crystal  theory  remark  minimum adsorbate–surface N–Ti distance [Å]  minimum adsorbate–surface H–Ti distance [Å]  maximum Ti-N bond length within the adsorbate [Å]  maximum C-N bond length within the adsorbate [Å]  maximum Ti-C bond length within the adsorbate [Å]  longest intra-adsorbate C-C bond length [Å]
Ti(N(CH3)2)3(NH2)Cp adsorbed on N/Ti-terminated TiN(100)  rev-vdW-DF2  some starts fell apart, so it may be short-lived  2.14  2.13  2.37  1.48  2.45  1.42